{"formula": "Sc5InN6", "sg": "P2/m, #10", "case": "Al substituting for Sc (site 3 of 3), 1 of 10 replaced", "xc": "PET-OMat-S (machine-learned potential)", "energy of substitution [eV]": 2.2}
{"formula": "BaIrIn2 (110) surface", "sg": "Cmcm, #63", "case": "8.2 Å thick film", "xc": "DFT-HSE06", "calculated E_gap [eV]": 0.0}
{"formula": "BaCaCuAl", "sg": "R3m, #160", "case": "Zn substituting for Al, 1 of 7 replaced", "xc": "DFT (LDA)", "remark": "doubtful: it includes the strain energy of another functional's geometry", "energy of substitution [eV]": 0.3}
{"formula": "Ba6Sr8Ca (0001) surface", "sg": "R-3, #148", "case": "8.5 Å thick film", "xc": "DFT-HSE06", "work function [eV]": 2.6}